Calculated properties

1. SnScY in P4/nmm, #129, neutral Sc on the Sn site, 24-atom host supercell: r2SCAN average displacement of first-nearest-neighbor atoms away from the defect site 0.059 angstrom, maximum change in position of a host atom 0.101 angstrom
2. ZrNiGe in Pnma, (100) surface, 6.5 Å film: PBEsol+DMFT largest screened d-shell local moment in the paramagnetic phase 0.053 μ_B, instantaneous d-shell moment (maximum over sites) 1.028 μ_B, quasiparticle mass enhancement 1.101
3. NiPdCo2 in I-4m2, #119, neutral vacancy on the Pd sublattice, 32-atom host supercell: r2SCAN average displacement of first-nearest-neighbor atoms away from the defect site -0.092 angstrom, maximum change in position of a host atom 0.164 angstrom
4. Fe2AlSi in P4/mmm, Cu substituting for Fe, 1 in 16: HSE06 DOS within ~0.4 eV of E_F 0.182 states/eV per atom
5. AgCu6 in R-3, Pt substituting for Ag, 1 in 4: r2SCAN+SOC (remark: doubtful: it includes the strain energy of another functional's geometry) energy of substitution -0.96 eV
6. Hf2ZrS6 in P-31m, #162: r2SCAN+D3(BJ) electron band mass 0.64 mₑ
7. MoSi3C4 in P1, #1, neutral vacancy on the C sublattice (site 2 of 4), 32-atom host supercell, chemical potentials taken from the elemental phases: SevenNet-0 (machine-learned potential) E_f 0.98 eV
8. MnZnCa3O6 in R-3c, #167, Co on the Zn site, 1 in every 4 substituted: r2SCAN+rVV10 (remark: not the ground state) total spin magnetic moment of the cell 15 μ_B, largest local spin magnetic moment μ_spin 2.645 μ_B